Calculations on the reaction O-H* + MoF6 → O-MoF5* + HF at a full inhibitor layer of butylphosphonic acid (bound by BuPO3H2 + OH* → PC4H10O3* + H2O; 3.4 per nm²), less one molecule per cell, on OH-terminated amorphous SiO₂ (4.1 OH nm⁻²) (surface cell area 1.45 nm², p = 10 Pa) with transition-state theory on r2SCAN+rVV10 (remark: not checked against measurements; an unconfirmed saddle; one patch of a glass that a learned potential made; the slab has a lower form; with estimated vibrations) yield a lg(A/s⁻¹) for the forward reaction of the adsorbed reactant, T = 400 °C of 13.2 and a log k (base 10, k in s⁻¹) for the surface reaction from the adsorbed state at 400 °C of 2.7. With transition-state theory on r2SCAN+rVV10, we obtain for the reaction O-H* + Mo(NtBu)2(NMe2)2 → O-Mo(NtBu)2(NMe2)* + HNMe2 (Mo(NtBu)2(NMe2)2 = bis(tert-butylimido)bis(dimethylamido)molybdenum) at a full inhibitor layer of butylphosphonic acid (bound by BuPO3H2 + OH* → PC4H10O3* + H2O; 5.4 per nm²), less one molecule per cell, on OH-terminated amorphous Al₂O₃ (7.2 OH nm⁻²) (surface cell area 1.11 nm², p = 10 Pa) (remark: not checked against measurements; crowded by its periodic images; from a constrained structure, not a true saddle; one patch of a glass that a learned potential made; the reference layer relaxed to a lower form; the slab has a lower form; with estimated vibrations) a lg(A/s⁻¹) for the forward reaction of the adsorbed reactant, T = 250 °C of 10.2 and a log k (base 10, k in s⁻¹) for the surface reaction from the adsorbed state at 250 °C of -70.4. Calculations on the reaction Hf(NMe2)4 → Hf(NMe2)3* + NMe2* (Hf(NMe2)4 = tetrakis(dimethylamido)hafnium) at a full inhibitor layer of HCOOH (bound by HCOOH → CHO2* + ½ H2; 7.4 per nm²), less one molecule per cell, on clean (110) surface of tungsten (surface cell area 1.48 nm², p = 10 Pa) with transition-state theory on r2SCAN+rVV10 (remark: not checked against measurements; the inhibitors move aside, over an unknown barrier; with estimated vibrations) yield a lg(A/s⁻¹) for the forward reaction of the adsorbed reactant, T = 250 °C of 8.2 and a log k (base 10, k in s⁻¹) for the surface reaction from the adsorbed state at 250 °C of -6.9. Calculations on the reaction [C4H9S]* + Ru(EtCp)2 → EtCp* + [C4H9S]Ru(EtCp) (Ru(EtCp)2 = bis(ethylcyclopentadienyl)ruthenium) at a full inhibitor layer of butanethiol (bound by BuSH → C4H9S* + ½ H2; 6.1 per nm²), less one molecule per cell, on bare Cu(111) (1.48 nm² cell, gas at 10 Pa) with transition-state theory on r2SCAN+rVV10 (remark: not checked against measurements; a higher saddle may lie on the way; an inhibitor lifts off the surface, over an unknown barrier; an unconfirmed saddle; includes a rearrangement of the surface; the top may be a constrained point on the way into the layer; with estimated vibrations) yield a lg(A/s⁻¹) for the forward reaction of the adsorbed reactant, T = 250 °C of 13.9 and a log k (base 10, k in s⁻¹) for the surface reaction from the adsorbed state at 250 °C of -13.0. Calculations on the reaction Mo(cht)(CO)3 → Mo(cht)(CO)2* + CO* (Mo(cht)(CO)3 = tricarbonyl(cycloheptatriene)molybdenum) at a full inhibitor layer of acetylacetone (enol) (bound by Hacac → C5H7O2* + ½ H2; 3.3 per nm²) on clean (110) surface of molybdenum (surface cell area 1.54 nm², p = 10 Pa) with transition-state theory on r2SCAN+rVV10 (remark: not checked against measurements; from a constrained structure, not a true saddle; with estimated vibrations) yield a lg(A/s⁻¹) for the forward reaction of the adsorbed reactant, T = 250 °C of 9.7 and a log k (base 10, k in s⁻¹) for the surface reaction from the adsorbed state at 250 °C of -25.4. With transition-state theory on r2SCAN+rVV10, we obtain for the reaction Mo(cht)(CO)3 → C10H7MoO3* + H* (by C-H scission, on the surface's metal atoms; Mo(cht)(CO)3 = tricarbonyl(cycloheptatriene)molybdenum) at a full inhibitor layer of butanethiol (bound by BuSH → C4H9S* + ½ H2; 5.6 per nm²), less one molecule per cell, on clean TiN(100) surface (surface cell area 1.78 nm², p = 10 Pa) (remark: not checked against measurements; from a constrained structure, not a true saddle; the inhibitors move aside, over an unknown barrier; the reference layer relaxed to a lower form; with estimated vibrations) a lg(A/s⁻¹) for the forward reaction of the adsorbed reactant, T = 250 °C of 10.8 and a log k (base 10, k in s⁻¹) for the surface reaction from the adsorbed state at 250 °C of -20.8. Calculations on the reaction MoCl5 → MoCl4* + Cl* at a full inhibitor layer of bis(dimethylamino)dimethylsilane (bound by SiMe2(NMe2)2 + H* → SiC4H12N* + C2H7N; 2.0 per nm²) on OH-terminated amorphous TiO₂ (4.1 OH nm⁻²) (surface cell area 1.46 nm², p = 10 Pa) with transition-state theory on r2SCAN+rVV10 (remark: not checked against measurements; one patch of a glass that a learned potential made; the adsorbed precursor is ionized, so this holds only at about one per cell; with estimated vibrations) yield a lg(A/s⁻¹) for the forward reaction of the adsorbed reactant, T = 400 °C of 11.2 and a log k (base 10, k in s⁻¹) for the surface reaction from the adsorbed state at 400 °C of 9.1. Calculations on the reaction Ru(tmm)(CO)3 → Ru(tmm)(CO)2* + CO* (Ru(tmm)(CO)3 = tricarbonyl(trimethylenemethane)ruthenium) at a full inhibitor layer of pentanenitrile (bound by BuCN → C5H8N* + ½ H2; 2.5 per nm²), less one molecule per cell, on bare Ru(0001) (1.57 nm² cell, gas at 10 Pa) with transition-state theory on r2SCAN+rVV10 (remark: not checked against measurements; a higher saddle may lie on the way; an unconfirmed saddle; the inhibitors move aside, over an unknown barrier; with estimated vibrations) yield a lg(A/s⁻¹) for the forward reaction of the adsorbed reactant, T = 250 °C of 13.1 and a log k (base 10, k in s⁻¹) for the surface reaction from the adsorbed state at 250 °C of 10.8. With transition-state theory on r2SCAN+rVV10, we obtain for the reaction O-H* + Ru(EtCp)2 → O-Ru(EtCp)* + EtCpH (Ru(EtCp)2 = bis(ethylcyclopentadienyl)ruthenium) at a full inhibitor layer of bis(dimethylamino)dimethylsilane (bound by SiMe2(NMe2)2 + H* → SiC4H12N* + C2H7N; 2.3 per nm²) on hydroxylated monoclinic ZrO2(-111), with 4.5 bridging OH per nm² (1.33 nm² cell, gas at 10 Pa) (remark: not checked against measurements; from a constrained structure, not a true saddle; the reference layer relaxed to a lower form; with estimated vibrations) a lg(A/s⁻¹) for the forward reaction of the adsorbed reactant, T = 250 °C of 12.5 and a log k (base 10, k in s⁻¹) for the surface reaction from the adsorbed state at 250 °C of -51.6. With transition-state theory on r2SCAN+rVV10, we obtain for the reaction Ru(tmm)(CO)3 → Ru(tmm)(CO)2* + CO (Ru(tmm)(CO)3 = tricarbonyl(trimethylenemethane)ruthenium) at a full inhibitor layer of acetic acid (bound by AcOH + OH* → C2H3O2* + H2O; 6.7 per nm²), less one molecule per cell, on OH-terminated amorphous HfO₂ (6.7 OH nm⁻²) (surface cell area 1.19 nm², p = 10 Pa) (remark: not checked against measurements; a surface atom is drawn up, over an unknown barrier; from a constrained structure, not a true saddle; one patch of a glass that a learned potential made; with estimated vibrations) a lg(A/s⁻¹) for the forward reaction of the adsorbed reactant, T = 250 °C of 13.2 and a log k (base 10, k in s⁻¹) for the surface reaction from the adsorbed state at 250 °C of -32.9. Calculations on the reaction Ru(tmm)(CO)3 → Ru(tmm)(CO)2* + CO* (Ru(tmm)(CO)3 = tricarbonyl(trimethylenemethane)ruthenium) at a full inhibitor layer of butanethiol (bound by BuSH → C4H9S* + H*; 5.1 per nm²) on clean (001) surface of C54-type TiSi₂ (surface cell area 1.57 nm², p = 10 Pa) with transition-state theory on r2SCAN+rVV10 (remark: not checked against measurements; a surface atom is drawn up, over an unknown barrier; from a constrained structure, not a true saddle; other bonds change too; the slab has a lower form; with estimated vibrations) yield a lg(A/s⁻¹) for the forward reaction of the adsorbed reactant, T = 250 °C of 11.4 and a log k (base 10, k in s⁻¹) for the surface reaction from the adsorbed state at 250 °C of -26.2. Calculations on the reaction O-H* + MoO2(acac)2 → O-MoO(OH)(acac)2* (MoO2(acac)2 = bis(acetylacetonato)dioxomolybdenum) on β-Si3N4(0001) with 6.0 OH and 6.0 NH per nm² (1.50 nm² cell, gas at 10 Pa) with transition-state theory on r2SCAN+rVV10 (remark: this method missed its lab check on sticking probabilities; a higher saddle may lie on the way; an unconfirmed saddle; from a constrained structure, not a true saddle; the slab has a lower form; with estimated vibrations) yield a lg(A/s⁻¹) for the forward reaction of the adsorbed reactant, T = 250 °C of 12.2 and a log k (base 10, k in s⁻¹) for the surface reaction from the adsorbed state at 250 °C of 1.3. With transition-state theory on r2SCAN+rVV10, we obtain for the reaction AcOH → OAc* + H* (by O-H scission; AcOH = acetic acid) on amorphous MoO3 with 4.1 OH per nm² (a model of molybdenum's native oxide) (1.46 nm² cell, gas at 10 Pa) (remark: this method missed its lab check on sticking probabilities; a lower path may exist; one patch of a glass that a learned potential made; with estimated vibrations) a lg(A/s⁻¹) for the forward reaction of the adsorbed reactant, T = 250 °C of 12.2 and a log k (base 10, k in s⁻¹) for the surface reaction from the adsorbed state at 250 °C of 6.4.